DFT results

At the r²SCAN level, a Zn atom (with a share of the trapped electrons; neighbours O at 1.97, 2.01 and 2.14 Å; nearest metal Ga at 2.49 Å; 1.62 Å from the defect) at an O vacancy holding one H (charge -1; as H on metal; the missing O was bonded to 2 Ga and 1 Zn; nearest metals Ga at 1.6 Å, Zn at 1.6 Å, Ga at 1.9 Å, Zn at 3.6 Å and Ga at 3.8 Å) in amorphous InGaZnO4 (remark: such values missed their lab check; a learned potential made the glass; metals trap two of the electrons, and in HSE06 such forms are almost never as stable as charge +1; includes a lasting rearrangement of the glass) shows a ⁶⁷Zn C_Q of 25.0 MHz and an asymmetry ηQ of the quadrupole coupling tensor of 0.61.